{"formula": "gas-phase electron–SiF3(OSiH3) collision process yielding the SiF2(OSiH3)⁺ fragment ion, a neutral F atom and 2 free electrons", "xc": "ωB97M-V//ωB97X-D3(BJ)", "remark": "not checked against measurements", "thermochemical threshold energy at 0 K [eV]": 14.81}
{"formula": "dissociative (e,2e) reaction of gas-phase CHClBr leading to neutral CHCl and the Br⁺ ion", "xc": "PBE0-D3(BJ)//ωB97X-D3(BJ)", "remark": "not checked against measurements; a ground state's spin is unsure", "thermochemical threshold energy at 0 K [eV]": 15.02}